Simulation summary

r2SCAN with HSE06 band edges gives a Li substitutional on Sr in Sr2SnO4 [#64] an emission linewidth at 300 K for electron capture by the 0 charge state of 0.65 eV.
r2SCAN with HSE06 band edges gives interstitial H in RbZnBe3F9 [P-6c2] (remark: further charges may be stable) a free-to-bound emission linewidth at 300 K (hole capture in charge state -1) of 1.21 eV.